[PBEsol on HSE06 bands + SOC] ScAlN2 (space group P-4m2): hole mobility at 300 K (mean over directions) = 51.39 cm²/(V s), hole mobility at 300 K (in the basal plane) = 29.59 cm²/(V s), hole mobility at 300 K (along c) = 94.99 cm²/(V s)
[PBEsol on HSE06 bands + SOC] CaAlSiH (space group P3m1), -1% biaxial strain in the (0001) plane: hole mobility at 300 K (mean over directions) = 346.7 cm²/(V s), hole mobility at 300 K (in the strained plane, on average) = 400.4 cm²/(V s), hole mobility at 300 K (normal to the strained plane) = 239.3 cm²/(V s)
[PBEsol on HSE06 bands + SOC] w-indium(III) nitride: hole mobility at 300 K (mean over directions) = 50.71 cm²/(V s), hole mobility at 300 K (in the basal plane) = 55.13 cm²/(V s), hole mobility at 300 K (along c) = 41.86 cm²/(V s), hole mobility at 300 K (along the stress) = 41.86 cm²/(V s), hole mobility at 300 K (across the stress, on average) = 55.13 cm²/(V s); vs measured: hole mobility = 30 cm²/(V s) (wurtzite, 300 K)
[PBEsol on HSE06 bands + SOC] AlBP2 (space group P-4m2) (remark: doubtful): hole mobility at 300 K (mean over directions) = 399.1 cm²/(V s), hole mobility at 300 K (along c) = 387.4 cm²/(V s), hole mobility at 300 K (across the stress, on average) = 396.2 cm²/(V s)
[PBEsol on HSE06 bands + SOC] tetragonal lead titanium oxide (space group P4mm): hole mobility at 300 K (mean over directions) = 74.83 cm²/(V s), hole mobility at 300 K (in the basal plane) = 94.09 cm²/(V s), hole mobility at 300 K (along c) = 36.31 cm²/(V s), hole mobility at 300 K (in the strained plane, on average) = 94.09 cm²/(V s), hole mobility at 300 K (normal to the strained plane) = 36.31 cm²/(V s)
[PBEsol on HSE06 bands + SOC] zinc blende hafnium monocarbide (remark: doubtful): hole mobility at 300 K (mean over directions) = 146.9 cm²/(V s)
[PBEsol on HSE06 bands + SOC] B3N2P (space group I-4m2), -2% biaxial strain in the (100) plane (remark: doubtful): hole mobility at 300 K (mean over directions) = 274.5 cm²/(V s), hole mobility at 300 K (normal to the strained plane) = 12.54 cm²/(V s)
[PBEsol on HSE06 bands + SOC] B2PSb (space group R3m), +3% uniaxial strain along [0001] (remark: doubtful): hole mobility at 300 K (mean over directions) = 2206 cm²/(V s), hole mobility at 300 K (along the stress) = 825.6 cm²/(V s), hole mobility at 300 K (across the stress, on average) = 2896 cm²/(V s)
[PBEsol on HSE06 bands + SOC] AlBNAs (space group R3m), -1% uniaxial strain along [0001] (remark: doubtful): hole mobility at 300 K (mean over directions) = 282.7 cm²/(V s), hole mobility at 300 K (along the stress) = 34.77 cm²/(V s), hole mobility at 300 K (across the stress, on average) = 406.7 cm²/(V s)
[PBEsol on HSE06 bands + SOC] c-boron nitride, -2% uniaxial strain along [110] (remark: doubtful): hole mobility at 300 K (mean over directions) = 697.1 cm²/(V s), hole mobility at 300 K (along the stress) = 1275 cm²/(V s), hole mobility at 300 K (across the stress, on average) = 408.0 cm²/(V s); vs measured: unstrained BN (cubic, F-43m): hole mobility = 500 cm²/(V s) (300 K)
[PBEsol on HSE06 bands + SOC] TiSiC2 (space group R3m), +2% uniaxial strain along [1-100]: hole mobility at 300 K (mean over directions) = 76.93 cm²/(V s), hole mobility at 300 K (along the stress) = 48.48 cm²/(V s), hole mobility at 300 K (across the stress, on average) = 91.16 cm²/(V s)
[PBEsol on HSE06 bands + SOC] Al2AsSb (space group P-4m2), +0.75% biaxial strain in the (001) plane (remark: doubtful): hole mobility at 300 K (mean over directions) = 351.8 cm²/(V s), hole mobility at 300 K (in the strained plane, on average) = 379.8 cm²/(V s), hole mobility at 300 K (normal to the strained plane) = 296.0 cm²/(V s)
[PBEsol on HSE06 bands + SOC] GeC (space group R-3m), +2.4% uniaxial strain along [0001] (remark: doubtful): hole mobility at 300 K (mean over directions) = 499.4 cm²/(V s), hole mobility at 300 K (along the stress) = 87.77 cm²/(V s), hole mobility at 300 K (across the stress, on average) = 705.2 cm²/(V s)
[PBEsol on HSE06 bands + SOC] AlBAs2 (space group P-4m2) (remark: doubtful): hole mobility at 300 K (mean over directions) = 829.5 cm²/(V s), hole mobility at 300 K (along c) = 759.2 cm²/(V s), hole mobility at 300 K (normal to the strained plane) = 759.2 cm²/(V s)
[PBEsol on HSE06 bands + SOC] SrAlSiH (space group P3m1): hole mobility at 300 K (mean over directions) = 206.5 cm²/(V s), hole mobility at 300 K (in the basal plane) = 232.3 cm²/(V s), hole mobility at 300 K (along c) = 154.8 cm²/(V s)